Computed values

GGA-PBE predicts that CuAgCl2 (P-4m2) (at 4 GPa) has a theoretical E<sub>g</sub> of 0.43 eV. GGA-PBEsol gives a two-dimensional crystal of HfZrSn<sub>2</sub>Te<sub>8</sub> (in-plane ε<sub>xx</sub> = ε<sub>yy</sub> = +1.5%) a theoretical E<sub>g</sub> of 0.00 eV.